We ran DFT-r2SCAN on Sc₆SbSe₅ in C2/m and found that its incompressibility is 83 GPa.

When Cu₂HgSnSe₂S₂ in C2 is calculated with r2SCAN+rVV10, the incompressibility is 69 GPa.

When hafnium tantalum selenide (HfTaSe₄) in C2/m is calculated with r2SCAN+rVV10, the incompressibility is 40 GPa.

When In₈Cr(PF₆)₇F₆ in P1 is calculated with DFT-r2SCAN, the incompressibility is 12 GPa.

We ran DFT-r2SCAN on calcite-type GaBO3 in R-3c and found that its incompressibility is 215 GPa.

We ran r2SCAN+rVV10 on platinum indium gallium antimonide (PtIn₁₆Ga₁₅Sb₃₂) in I4̄m2 and found that its incompressibility is 50 GPa.

When half-Heusler MgPdSb is calculated with r2SCAN+rVV10, the incompressibility is 94 GPa.

When vanadium oxide (V₆O₁₃) in C2/m is calculated with r2SCAN+U, the incompressibility is 177 GPa.

We ran r2SCAN+U+rVV10 on KFeCl4 in Pnna and found that its incompressibility is 14 GPa.

We ran r2SCAN+rVV10 on ThNBr in P4/nmm and found that its incompressibility is 60 GPa.

When CdZn₄Te₄S in Imm2 is calculated with DFT-r2SCAN, the incompressibility is 52 GPa.

We ran DFT-r2SCAN on CsCl-type HfCo and found that its incompressibility is 152 GPa.

We ran DFT-r2SCAN on FeSi-type PtAl and found that its incompressibility is 204 GPa.

When mercury zinc rhenium telluride (Hg₈Zn₃ReTe₁₂) in P1 is calculated with r2SCAN+rVV10, the incompressibility is 44 GPa.

We ran DFT-r2SCAN on Co15GeB16 in Cm and found that its incompressibility is 306 GPa.

We ran r2SCAN+rVV10 on thallium barium tin telluride (Tl₂BaSnTe₄) in I4̄2m and found that its incompressibility is 25 GPa.